First-principles data

| Formula | Space group | Functional | Remark | Result |
|---|---|---|---|---|
| PtCr5 | Cmmm | r2SCAN | doubtful; without LO-TO splitting | ω_max(Γ) 278 1/cm |
| Al3GaN3As | Pm | PET-OMAD-S (machine-learned potential) | - | volume 13.1 Å3/atom |